First-principles data

r2SCAN+rVV10 run on K2CdTe2 (Ibam, no. 72) finished: density = 3.96 g/cm3, E_compound − E_competing phases = -25 meV per atom, cohesion energy = 2.66 eV atom⁻¹
r²SCAN run on MgTi16Fe15 (Fm-3m, no. 225) finished: density = 6.53 g/cm3, E_compound − E_competing phases = 44 meV per atom, cohesion energy = 4.75 eV atom⁻¹, electronic DOS g(EF) = 0.21 per eV per atom